- trigonal Bi4 Se7 Si1 (space group P-3m1, #164): vdW-DF-cx net moment 0.00 μB/atom
- cubic niobium cobalt boride (Nb2Co21B6) (space group Fm-3m, #225): r2SCAN meta-GGA net moment 0.86 μB/atom
- monoclinic cobalt nickel germanide (CoNi3Ge4) (space group Pm, #6): DFT (PBEsol) net moment 0.00 μB/atom
- Tl2Cu2Zr3S8 (space group C2/m): r2SCAN meta-GGA net moment 0.00 μB/atom
- rhombohedral K2 O8 S2 Sn1 (space group R-3m, #166): r2SCAN meta-GGA net moment 0.00 μB/atom
- AgZnInS3 (space group Cm): r2SCAN meta-GGA net moment 0.00 μB/atom
- orthorhombic La4 P3 S1 (space group Cmmm, #65): r2SCAN+rVV10 net moment 0.00 μB/atom
- Mo3I8 (space group P-3m1): r2SCAN+rVV10 (remark: the magnetic order is undecided) net moment 0.00 μB/atom